{"compound": "RhCo", "space_group": "No. 194", "method": "PET-OMat-S (machine-learned potential)", "elastic tensor component C44 [GPa]": 82.80, "VRH Poisson's ratio": 0.195, "polycrystalline P-wave velocity [km s⁻¹]": 5.045, "speed of sound (shear waves, polycrystal) [km s⁻¹]": 3.107, "Debye characteristic temperature from elastic data [K]": 437.1}
{"compound": "theta-Al2O3(100) slab", "space_group": "No. 12", "system": "film thickness 17.2 Å", "method": "revPBE+D3(BJ)", "electron affinity (EA) [eV]": 2.4, "experimental value": "Al2O3 (phase not stated): electron affinity = 1.92 eV"}